First-principles data

According to GGA-PBEsol, monoclinic Zn2Cd3MgTe6 in Cm, no. 8 has a harmonic average of the effective mass of holes over crystal directions of 0.230 m_e.

According to MGGAC, the tetragonal BeCN2(100) surface in I-4m2, no. 119 (14.8 Å film) has an E_vac − E_CBM of 1.7 eV.

At the GGA-PBEsol level, the neutral point defect V(Ba) (site 1 of 2) in monoclinic CaSrBa2O4 in P2/m, no. 10 (32-atom cell) shows a total spin magnetic moment of the cell of 2 Bohr magnetons and a largest atomic spin magnetic moment of 0.220 Bohr magnetons.

At the GGA-PBEsol level, hexagonal Mo4Zr9O3 in P6_3/mmc, no. 194 shows a N(E) within ~0.4 eV of EF of 0.697 states/eV per atom, a VRH shear modulus G of 71.50 GPa, a VRH-averaged elastic modulus E of 188.1 GPa, a c11 of 262.6 GPa, a c12 of 116.6 GPa and a c13 of 117.8 GPa.

According to HSE, cubic In4Pt16CeLa3 in P-43m, no. 215 has a calculated VBM–CBM gap of 0.0 eV.

At the PBEsol+DMFT level, double perovskite RuGdSr2O6 (remark: not the ground state) shows a largest lasting magnetic moment of any d shell in the paramagnetic regime of 2.415 Bohr magnetons and a highest instantaneous on-site magnetic moment of the d electrons of 2.719 Bohr magnetons.

At the LDA level, the monoclinic KHO(010) surface in P2_1/c, no. 14 (9.8 Å film) shows a valence band maximum below the vacuum level of 4.4 eV.

At the r²SCAN+D3(BJ)+SOC level, the neutral point defect V(W) in monoclinic WNbS3Se in Pm, no. 6 (36-atom cell) shows a N(E) within ~0.4 eV of EF of 0.472 states/eV per atom.

At the MS1 level, the neutral point defect V(S) (site 2 of 7) in monoclinic Sn3In2S7 in P2_1/m, no. 11 (48-atom cell, from the pure elements) (remark: doubtful: it includes the strain energy of another functional's geometry) shows a ΔEf of 1.5 eV.

At the HSE level, the (100) surface of Mg8Pd2Sn3 in Cmmm (13.0 Å film) (remark: doubtful) shows a N(E) within ~0.2 eV of EF of 0.269 states/eV per atom.

According to HSE, a neutral Cu-on-Ru antisite in RuCuCo2Al4 in I4/mmm (32-atom cell) has a N(E) within ~0.4 eV of EF of 0.179 states/eV per atom.

At the HISS+SOC level, a freestanding sheet of monoclinic PbGeI4 in C2/m, no. 12 (1 layer) shows a calculated VBM–CBM gap of 2.7 eV.